amorphous Se0.53Ge0.29Sb0.18 by r²SCAN with HSE06's shift (remark: a learned potential made the glass; this method failed a lab check: Tauc gap, between like materials) → calculated Tauc gap 1.13 eV
amorphous In0.7Ga0.13Sn0.12W0.05O1.64 by r²SCAN with HSE06's shift (remark: a learned potential made the glass) → calculated Tauc gap 2.57 eV, refractive index at 633 nm 2.087
amorphous Hf0.65Si0.18Nb0.17O2.08 by DFT (r2SCAN) (remark: a learned potential made the glass) → static dielectric constant 16.2
hafnium tungsten lanthanum oxide glass (W/(Hf+W+La) = 0.27, La/(Hf+W+La) = 0.23) by r²SCAN+rVV10 (remark: a learned potential made the glass) → density 7.736 g/cm³, Young's modulus 95.2 GPa, mean coordination of the cations 6.37, mean bond length 2.166 Å, formation energy -3.28 eV/atom